{"formula": "Ta3Al5", "sg": "Pmmm", "xc": "DFT-PBEsol", "mean density of states in a window of roughly ±0.2 eV centred on E_F [states/eV per atom]": 0.497}
{"formula": "Cd2PbF6", "sg": "I4/mmm", "case": "biaxially strained by +3% in the (001) plane", "xc": "DFT-PBE", "volume per atom [Å³ per atom]": 15.5}
{"formula": "AuInAsBr", "sg": "P3m1", "case": "on the lattice of AuInAsI", "xc": "PBE+D3(BJ)", "mean density of states in a window of roughly ±0.2 eV centred on E_F [states/eV per atom]": 0.589, "mean Fermi speed [10⁵ m/s]": 3.110}
{"formula": "Nb2SrCaO6", "sg": "P4/mmm", "xc": "MACE-MPA-0 (machine-learned potential)", "elastic stiffness coefficient c44 [GPa]": 41.51, "Voigt-Reuss-Hill Poisson ratio ν_VRH": 0.333, "polycrystalline longitudinal sound velocity [km s⁻¹]": 7.319, "S-wave velocity of the polycrystalline material [km s⁻¹]": 3.662, "elastic Debye temperature θ_D [K]": 515.4}